Calculated properties

| formula | symmetry | functional | remark | result | measured |
|---|---|---|---|---|---|
| N5Ta4Ti | P63/mmc, #194 | DFT-r2SCAN | the magnetic order is undecided | maximum local moment m_max 0.51 Bohr magnetons; magnetic polarization J 0.10 T; Fermi-level spin polarization magnitude 61 %; energy gain of the FM state over the most stable alternative spin configuration 0.0 meV per magnetic atom | - |
| CoO2Sr | I-42d, #122 | r2SCAN+U+rVV10 | - | maximum local moment m_max 2.46 Bohr magnetons; magnetic polarization J 0.00 T; energy gain of the FM state over the most stable alternative spin configuration -13 meV per magnetic atom | - |
| AgMnF3 | R-3 | r2SCAN+U | the magnetic order is undecided | maximum local moment m_max 4.24 Bohr magnetons; magnetic polarization J 0.79 T; energy gain of the FM state over the most stable alternative spin configuration 0.0 meV per magnetic atom | - |
| Fe2O5Sr2 | Fdd2, #43 | r2SCAN+U | - | maximum local moment m_max 3.76 Bohr magnetons; magnetic polarization J 0.00 T; energy gain of the FM state over the most stable alternative spin configuration -98.6 meV per magnetic atom | Fe2O5Sr2 (Pnma): ordered moment = 4.5 μB (for Fe, 77 K) |